At the DFT-r2SCAN level, Ba3SiO3 in No. 125 shows a decomposition energy ΔE_d (compound minus competing phases) of 26 meV per atom. According to DFT-r2SCAN, Li2CuF4 in No. 64 has a decomposition energy ΔE_d (compound minus competing phases) of 42 meV per atom. At the DFT-r2SCAN level, CaFeVO5 in C2/c shows a decomposition energy ΔE_d (compound minus competing phases) of 30 meV per atom. At the DFT-PBE level, Fe2MnSi in Fm-3m shows a decomposition energy ΔE_d (compound minus competing phases) of -2 meV per atom, a cohesive energy per atom of 4.91 eV per atom and a density of states at the Fermi level of 0.78 per eV per atom. According to DFT-r2SCAN, TmMg5Tl3 in No. 38 has a decomposition energy ΔE_d (compound minus competing phases) of 22 meV per atom. According to r²SCAN+U, BaLaCoPdO6 in No. 148 has a decomposition energy ΔE_d (compound minus competing phases) of 35 meV per atom. According to DFT-r2SCAN, HfMnH7 in No. 160 has a decomposition energy ΔE_d (compound minus competing phases) of 20 meV per atom. At the r²SCAN+U+rVV10 level, Mn3Si4O12 in No. 125 shows a decomposition energy ΔE_d (compound minus competing phases) of 50 meV per atom. According to DFT-r2SCAN, BaSrPI in No. 166 has a decomposition energy ΔE_d (compound minus competing phases) of 7 meV per atom. At the DFT-PBE level, MgFe2F6 in No. 12 shows a decomposition energy ΔE_d (compound minus competing phases) of 36 meV per atom. According to DFT-r2SCAN, LaMnGa3 in No. 119 has a decomposition energy ΔE_d (compound minus competing phases) of 8 meV per atom and a density of states at the Fermi level of 0.36 per eV per atom. At the DFT-r2SCAN level, Pb2Bi4Sb2Te11 in No. 166 shows a decomposition energy ΔE_d (compound minus competing phases) of 6 meV per atom.